Calculated properties

Within r2SCAN+rVV10, Zr$_2$WTiTe$_8$ (C2/m) is found to have a shortest Zr–neighbor distance in the first coordination shell of 2.865 Å and a longest Zr–neighbour distance in the first coordination sphere of 2.890 Å.
Within DFT (r2SCAN), HfZrB (P2/m) is found to have a shortest Zr–neighbor distance in the first coordination shell of 2.520 Å and a longest Zr–neighbour distance in the first coordination sphere of 3.275 Å.
ZrIrNiSn (R3m) (+2.4% uniaxial strain along [11-20]) was studied in DFT (PBEsol) (remark: doubtful: the cells may differ in a second way, such as a distortion that only some of them made, so their differences needn't come from the stated change), where its shortest Zr–neighbor distance in the first coordination shell equals 2.746 Å.
Within DFT (r2SCAN), Zr2HfPdSi4 (Pm) is found to have a shortest Zr–neighbor distance in the first coordination shell of 2.679 Å and a longest Zr–neighbour distance in the first coordination sphere of 3.016 Å.